First-principles data

| Formula | Space group | Case | Theory | Result |
|---|---|---|---|---|
| Rh | Fm-3m | step along [1-12] on the (110) surface, unreconstructed, one layer high, from the vicinal (7 5 -1) surface with terraces 6.5 Å wide | PBEsol | reduction in step energy per period due to relaxation 16 meV; total coordination deficit per step period relative to the terraces (r_cut = 3.20 Å) 1; repeat distance along the step 4.62 Å; ledge height 1.33 Å |
| Pt | Fm3̄m | step along [011] on the (100) surface, no reconstruction, monolayer-high, from the (3 1̄ 1) vicinal surface with 4.2 Å wide terraces | PBEsol | reduction in step energy per period due to relaxation 115 meV; total coordination deficit per step period relative to the terraces (r_cut = 3.32 Å) 1; repeat distance along the step 2.77 Å; ledge height 1.96 Å |
| Ni | Fm3̄m | open step along [11-2] on the (111) surface, no reconstruction, monolayer-high, from the (132) vicinal surface with 4.9 Å wide terraces | PBEsol | reduction in step energy per period due to relaxation 89 meV; total coordination deficit per step period relative to the terraces (r_cut = 2.94 Å) 4; repeat distance along the step 4.24 Å; ledge height 2.00 Å |